We ran r2SCAN meta-GGA on Zr3FeSi3 (space group C2/m, monoclinic) and found that its elastic stiffness C46 is 0.8 GPa. We ran r2SCAN meta-GGA on Gd2NpN4 (space group Pbam, orthorhombic) and found that its minimum neptunium–nitrogen bond distance d_min is 2.03 Å and its minimum gadolinium–nitrogen bond distance d_min is 2.36 Å. We ran r²SCAN shifted to the HSE06 gap on WTeO6 (space group R-3, rhombohedral) and found that its n(0) is 2.24, its clamped-ion dielectric permittivity ε(∞) is 5.01, its refractive index at 589 nm is 2.34, its optical birefringence (λ → ∞) is 0.026, its Δn at 589 nm is 0.034 and its Abbe number is 17. We ran r2SCAN meta-GGA on Eu2In (space group Pnma) and found that its Eu-5d N(EF) per eV per Eu atom is 0.80, its Eu-4f N(EF) per eV per Eu atom is 0.65, its In-5s N(EF) per eV per In atom is 0.029 and its In-5p N(EF) per eV per In atom is 1.19. We ran r2SCAN meta-GGA on K2AmTe3O12 (space group R-3m, rhombohedral) and found that its avg. Bader charge (K) is 0.93 e, its avg. Bader charge (Am) is 2.45 e, its avg. Bader charge (Te) is 3.49 e and its avg. Bader charge (O) is -1.23 e. When Gd2Pd2Cd (space group P4/mbm, tetragonal) is calculated with r2SCAN meta-GGA, the Gd 5d PDOS per atom integrated over occupied states is 2.2, the EF-referenced center of mass of the occupied Gd 5d partial DOS is -2.29 eV, the Gd 4f PDOS per atom integrated over occupied states is 7.1, the EF-referenced center of mass of the occupied Gd 4f partial DOS is -5.50 eV, the Pd 4d PDOS per atom integrated over occupied states is 9.3 and the EF-referenced center of mass of the occupied Pd 4d partial DOS is -3.39 eV. We ran r2SCAN meta-GGA on Cr5Te6Se2 (space group C2/m, monoclinic) and found that its Se 4p PDOS per atom integrated over occupied states is 4.6 and its EF-referenced center of mass of the occupied Se 4p partial DOS is -2.77 eV. We ran r2SCAN meta-GGA on HfTiCoIr (space group F-43m, cubic) and found that its Hf magnetic moment is -0.05 μB, its Ti magnetic moment is 0.14 μB, its Co magnetic moment is 1.64 μB and its Ir magnetic moment is 0.20 μB.